YGa2Bi intermetallic [#123] was studied in DFT-r2SCAN, where its bare plasma frequency ωpl equals 5.53 eV, its rms electron group velocity at EF equals 9.47 ×10⁵ m/s, its ρλ equals 15.9 ×10⁻¹⁶ Ω m², its minimum plasma frequency equals 5.51 eV, its Drude plasma energy (maximum over directions) equals 5.55 eV and its ρ0λ along the best axis equals 15.6 ×10⁻¹⁶ Ω m².
Within DFT-r2SCAN, Mg3In4Bi intermetallic [#12] is found to have a bare plasma frequency ωpl of 7.05 eV, an rms electron group velocity at EF of 10.4 ×10⁵ m/s, a ρλ of 11.2 ×10⁻¹⁶ Ω m², a minimum plasma frequency of 5.55 eV, a Drude plasma energy (maximum over directions) of 7.75 eV and a ρ0λ along the best axis of 9.63 ×10⁻¹⁶ Ω m².
Within DFT-r2SCAN, Ba2Pd5Au5 intermetallic [#47] is found to have a bare plasma frequency ωpl of 3.67 eV, an rms electron group velocity at EF of 6.94 ×10⁵ m/s, a ρλ of 27.7 ×10⁻¹⁶ Ω m², a minimum plasma frequency of 2.71 eV, a Drude plasma energy (maximum over directions) of 5.08 eV and a ρ0λ along the best axis of 16.0 ×10⁻¹⁶ Ω m².
RhPtIn intermetallic [#194] was studied in DFT-r2SCAN, where its bare plasma frequency ωpl equals 3.78 eV, its rms electron group velocity at EF equals 3.79 ×10⁵ m/s, its ρλ equals 15.5 ×10⁻¹⁶ Ω m², its minimum plasma frequency equals 3.02 eV, its Drude plasma energy (maximum over directions) equals 4.96 eV and its ρ0λ along the best axis equals 9.81 ×10⁻¹⁶ Ω m².
EuYbHg2Bi4 [I4mm] was studied in r²SCAN+rVV10, where its bare plasma frequency ωpl equals 2.80 eV, its rms electron group velocity at EF equals 4.28 ×10⁵ m/s, its ρλ equals 30.0 ×10⁻¹⁶ Ω m², its minimum plasma frequency equals 2.07 eV, its Drude plasma energy (maximum over directions) equals 3.10 eV and its ρ0λ along the best axis equals 26.0 ×10⁻¹⁶ Ω m².
the calcium manganese chromium nitride Ca2MnCrN4 [#59] was studied in DFT-r2SCAN, where its bare plasma frequency ωpl equals 0.32 eV, its rms electron group velocity at EF equals 1.23 ×10⁵ m/s, its ρλ equals 661 ×10⁻¹⁶ Ω m², its minimum plasma frequency equals 0.19 eV, its Drude plasma energy (maximum over directions) equals 0.38 eV and its ρ0λ along the best axis equals 508 ×10⁻¹⁶ Ω m².
the strontium nickel palladium antimonide Sr2NiPd3Sb4 [#115] was studied in DFT-r2SCAN, where its bare plasma frequency ωpl equals 3.78 eV, its rms electron group velocity at EF equals 5.02 ×10⁵ m/s, its ρλ equals 19.0 ×10⁻¹⁶ Ω m², its minimum plasma frequency equals 2.12 eV, its Drude plasma energy (maximum over directions) equals 4.38 eV and its ρ0λ along the best axis equals 14.6 ×10⁻¹⁶ Ω m².
the niobium manganese carbide Nb3Mn3C [#109] was studied in DFT-r2SCAN, where its bare plasma frequency ωpl equals 1.48 eV, its rms electron group velocity at EF equals 1.60 ×10⁵ m/s, its ρλ equals 40.6 ×10⁻¹⁶ Ω m², its minimum plasma frequency equals 1.18 eV, its Drude plasma energy (maximum over directions) equals 1.60 eV and its ρ0λ along the best axis equals 35.2 ×10⁻¹⁶ Ω m².
Within DFT-r2SCAN, PdGa2 intermetallic [#225] is found to have a bare plasma frequency ωpl of 8.73 eV, an rms electron group velocity at EF of 12.0 ×10⁵ m/s and a ρλ of 7.87 ×10⁻¹⁶ Ω m².
Lu2Cs2Sb2S [#139] was studied in r²SCAN+rVV10, where its bare plasma frequency ωpl equals 1.10 eV, its rms electron group velocity at EF equals 2.57 ×10⁵ m/s, its ρλ equals 135 ×10⁻¹⁶ Ω m², its minimum plasma frequency equals 0.54 eV, its Drude plasma energy (maximum over directions) equals 1.29 eV and its ρ0λ along the best axis equals 111 ×10⁻¹⁶ Ω m².
Within DFT-r2SCAN, TiNb2Te4 [C2/m] is found to have a bare plasma frequency ωpl of 1.85 eV, an rms electron group velocity at EF of 2.68 ×10⁵ m/s, a ρλ of 40.8 ×10⁻¹⁶ Ω m², a minimum plasma frequency of 1.33 eV, a Drude plasma energy (maximum over directions) of 2.13 eV and a ρ0λ along the best axis of 32.5 ×10⁻¹⁶ Ω m².
Within DFT-r2SCAN, Ca3AgAl3 intermetallic [#12] is found to have a bare plasma frequency ωpl of 3.15 eV, an rms electron group velocity at EF of 3.90 ×10⁵ m/s, a ρλ of 20.8 ×10⁻¹⁶ Ω m², a minimum plasma frequency of 2.47 eV, a Drude plasma energy (maximum over directions) of 3.73 eV and a ρ0λ along the best axis of 15.8 ×10⁻¹⁶ Ω m².
Within DFT-r2SCAN, Ti2NbIr intermetallic [#40] is found to have a bare plasma frequency ωpl of 3.03 eV, an rms electron group velocity at EF of 2.73 ×10⁵ m/s, a ρλ of 16.1 ×10⁻¹⁶ Ω m², a minimum plasma frequency of 2.97 eV, a Drude plasma energy (maximum over directions) of 3.06 eV and a ρ0λ along the best axis of 16.0 ×10⁻¹⁶ Ω m².
CaCu4Zn4 intermetallic [#87] was studied in DFT-r2SCAN, where its bare plasma frequency ωpl equals 5.80 eV, its rms electron group velocity at EF equals 7.34 ×10⁵ m/s, its ρλ equals 11.8 ×10⁻¹⁶ Ω m², its minimum plasma frequency equals 5.30 eV, its Drude plasma energy (maximum over directions) equals 6.70 eV and its ρ0λ along the best axis equals 9.30 ×10⁻¹⁶ Ω m².
Sc2Ru3Cu intermetallic [#166] was studied in DFT-r2SCAN, where its bare plasma frequency ωpl equals 4.05 eV, its rms electron group velocity at EF equals 3.25 ×10⁵ m/s, its ρλ equals 11.2 ×10⁻¹⁶ Ω m², its minimum plasma frequency equals 3.27 eV, its Drude plasma energy (maximum over directions) equals 4.39 eV and its ρ0λ along the best axis equals 9.67 ×10⁻¹⁶ Ω m².
BaAu9Zn3 intermetallic [#12] was studied in DFT-r2SCAN, where its bare plasma frequency ωpl equals 5.16 eV, its rms electron group velocity at EF equals 8.27 ×10⁵ m/s, its ρλ equals 16.0 ×10⁻¹⁶ Ω m², its minimum plasma frequency equals 4.90 eV, its Drude plasma energy (maximum over directions) equals 5.29 eV and its ρ0λ along the best axis equals 15.3 ×10⁻¹⁶ Ω m².
Within DFT-r2SCAN, Pt5Ga3 [Cmmm] is found to have a bare plasma frequency ωpl of 4.90 eV, an rms electron group velocity at EF of 6.59 ×10⁵ m/s, a ρλ of 14.6 ×10⁻¹⁶ Ω m², a minimum plasma frequency of 3.43 eV, a Drude plasma energy (maximum over directions) of 5.93 eV and a ρ0λ along the best axis of 10.2 ×10⁻¹⁶ Ω m².
Within DFT-r2SCAN, Pd2PtAs [Cmcm] is found to have a bare plasma frequency ωpl of 4.69 eV, an rms electron group velocity at EF of 5.93 ×10⁵ m/s, a ρλ of 14.0 ×10⁻¹⁶ Ω m², a minimum plasma frequency of 3.96 eV, a Drude plasma energy (maximum over directions) of 5.61 eV and a ρ0λ along the best axis of 9.91 ×10⁻¹⁶ Ω m².
Within r²SCAN+rVV10, the palladium bismuth antimonide PdBiSb [#31] is found to have a bare plasma frequency ωpl of 5.06 eV, an rms electron group velocity at EF of 7.69 ×10⁵ m/s, a ρλ of 15.3 ×10⁻¹⁶ Ω m², a minimum plasma frequency of 4.72 eV, a Drude plasma energy (maximum over directions) of 5.36 eV and a ρ0λ along the best axis of 13.6 ×10⁻¹⁶ Ω m².
MnRh2Pt [P4/mmm] was studied in DFT-r2SCAN, where its bare plasma frequency ωpl equals 4.83 eV, its rms electron group velocity at EF equals 4.32 ×10⁵ m/s, its ρλ equals 9.99 ×10⁻¹⁶ Ω m², its minimum plasma frequency equals 4.76 eV, its Drude plasma energy (maximum over directions) equals 4.97 eV and its ρ0λ along the best axis equals 9.84 ×10⁻¹⁶ Ω m².
Within DFT-r2SCAN, V6CoAu intermetallic [#200] is found to have a bare plasma frequency ωpl of 2.45 eV, an rms electron group velocity at EF of 1.65 ×10⁵ m/s, a ρλ of 15.3 ×10⁻¹⁶ Ω m² and a charge-current spin polarization Pj of -1 %.
Pd4CuAu4 intermetallic [#139] was studied in DFT-r2SCAN, where its bare plasma frequency ωpl equals 6.00 eV, its rms electron group velocity at EF equals 6.28 ×10⁵ m/s, its ρλ equals 10.2 ×10⁻¹⁶ Ω m², its minimum plasma frequency equals 5.97 eV, its Drude plasma energy (maximum over directions) equals 6.06 eV and its ρ0λ along the best axis equals 9.90 ×10⁻¹⁶ Ω m².
the calcium lanthanum palladium silicide CaLaPdSi2 [#12] was studied in DFT-r2SCAN, where its bare plasma frequency ωpl equals 2.65 eV, its rms electron group velocity at EF equals 3.60 ×10⁵ m/s, its ρλ equals 27.2 ×10⁻¹⁶ Ω m², its minimum plasma frequency equals 2.06 eV, its Drude plasma energy (maximum over directions) equals 3.23 eV and its ρ0λ along the best axis equals 19.8 ×10⁻¹⁶ Ω m².
Ca2La3 [R-3m] was studied in DFT-r2SCAN, where its bare plasma frequency ωpl equals 2.45 eV, its rms electron group velocity at EF equals 3.09 ×10⁵ m/s, its ρλ equals 26.8 ×10⁻¹⁶ Ω m², its minimum plasma frequency equals 2.37 eV, its Drude plasma energy (maximum over directions) equals 2.60 eV and its ρ0λ along the best axis equals 25.0 ×10⁻¹⁶ Ω m².
Y3RuCu [Pmmn] was studied in DFT-r2SCAN, where its bare plasma frequency ωpl equals 2.89 eV, its rms electron group velocity at EF equals 2.91 ×10⁵ m/s, its ρλ equals 18.3 ×10⁻¹⁶ Ω m², its minimum plasma frequency equals 2.61 eV, its Drude plasma energy (maximum over directions) equals 3.08 eV and its ρ0λ along the best axis equals 16.7 ×10⁻¹⁶ Ω m².
SrNiAs [P-6m2] was studied in DFT-r2SCAN, where its bare plasma frequency ωpl equals 4.29 eV, its rms electron group velocity at EF equals 5.01 ×10⁵ m/s, its ρλ equals 14.8 ×10⁻¹⁶ Ω m², its minimum plasma frequency equals 1.37 eV, its Drude plasma energy (maximum over directions) equals 5.17 eV and its ρ0λ along the best axis equals 10.7 ×10⁻¹⁶ Ω m².
Pd3Au2Bi [Cmmm] was studied in DFT-r2SCAN, where its bare plasma frequency ωpl equals 4.48 eV, its rms electron group velocity at EF equals 5.87 ×10⁵ m/s, its ρλ equals 15.6 ×10⁻¹⁶ Ω m², its minimum plasma frequency equals 3.66 eV, its Drude plasma energy (maximum over directions) equals 5.43 eV and its ρ0λ along the best axis equals 11.2 ×10⁻¹⁶ Ω m².
Within DFT-r2SCAN, the yttrium oxide Y3O [#182] is found to have a bare plasma frequency ωpl of 1.64 eV, an rms electron group velocity at EF of 1.71 ×10⁵ m/s, a ρλ of 33.3 ×10⁻¹⁶ Ω m², a minimum plasma frequency of 1.28 eV, a Drude plasma energy (maximum over directions) of 2.20 eV and a ρ0λ along the best axis of 17.9 ×10⁻¹⁶ Ω m².
the platinum tin antimonide Pt9Sn2Sb [#123] was studied in DFT-r2SCAN, where its bare plasma frequency ωpl equals 2.58 eV, its rms electron group velocity at EF equals 3.89 ×10⁵ m/s, its ρλ equals 30.6 ×10⁻¹⁶ Ω m², its minimum plasma frequency equals 2.12 eV, its Drude plasma energy (maximum over directions) equals 2.78 eV and its ρ0λ along the best axis equals 27.0 ×10⁻¹⁶ Ω m².
Within DFT-r2SCAN, Y3PtAl3Sn2 intermetallic [#189] is found to have a bare plasma frequency ωpl of 3.24 eV, an rms electron group velocity at EF of 4.50 ×10⁵ m/s, a ρλ of 23.2 ×10⁻¹⁶ Ω m², a minimum plasma frequency of 2.72 eV, a Drude plasma energy (maximum over directions) of 3.48 eV and a ρ0λ along the best axis of 20.2 ×10⁻¹⁶ Ω m².
Within DFT-r2SCAN, CaScPt intermetallic [#129] is found to have a bare plasma frequency ωpl of 3.06 eV, an rms electron group velocity at EF of 2.86 ×10⁵ m/s, a ρλ of 16.5 ×10⁻¹⁶ Ω m², a minimum plasma frequency of 2.61 eV, a Drude plasma energy (maximum over directions) of 3.27 eV and a ρ0λ along the best axis of 14.5 ×10⁻¹⁶ Ω m².
Pd2ZrGa intermetallic [#59] was studied in DFT-r2SCAN, where its bare plasma frequency ωpl equals 3.45 eV, its rms electron group velocity at EF equals 3.32 ×10⁵ m/s, its ρλ equals 15.4 ×10⁻¹⁶ Ω m², its minimum plasma frequency equals 3.36 eV, its Drude plasma energy (maximum over directions) equals 3.55 eV and its ρ0λ along the best axis equals 14.0 ×10⁻¹⁶ Ω m².